a-SiO2 with a surface OH coverage of 4.1 per nm², Mo(CO)6 adsorbed on a full inhibitor layer of HCOOH (bound by HCOOH + OH* → CHO2* + H2O; 4.1 per nm²), less one molecule per cell,, A = 1.45 nm² per cell by ωB97M-V//r2SCAN+rVV10 (remark: not checked against measurements; one patch of a glass that a learned potential made; the slab has a lower form) -> non-dissociative adsorption energy (negative if bound) -0.96 eV
clean Ru(0001), (cyclopentadienyl)tris(dimethylamido)hafnium adsorbed on a full inhibitor layer of hexanethiol (bound by HexSH → C6H13S* + ½ H2; 5.7 per nm²), A = 1.57 nm² per cell by r2SCAN+rVV10 (remark: not checked against measurements) -> non-dissociative adsorption energy (negative if bound) -0.48 eV